DFT results

NbMoTaVO8 [#35] / WC (remark: doubtful: it includes the strain energy of another functional's geometry) / energy of mixing from VTa2NbO8 and VMo2NbO8 in the Cmm2 structure 42.09 meV/atom